Computed values

scattering in proportion to the density of states in r²SCAN with spin-orbit coupling gives AgCdGaTe3 (Cm) (temperature: 300, doping: 20) a S (n-type, 10²⁰ cm⁻³, 300 K, τ ∝ 1/DOS) of -9 μV/K and a Seebeck coefficient α at 300 K for 10²⁰ cm⁻³ hole doping with relaxation time τ ∝ 1/DOS of 32 μV/K.
scattering in proportion to the density of states in r²SCAN predicts that KBaP (F-43m, No. 216) (temperature: 300, doping: 20) has a S (n-type, 10²⁰ cm⁻³, 300 K, τ ∝ 1/DOS) of -48 μV/K and a Seebeck coefficient α at 300 K for 10²⁰ cm⁻³ hole doping with relaxation time τ ∝ 1/DOS of 340 μV/K.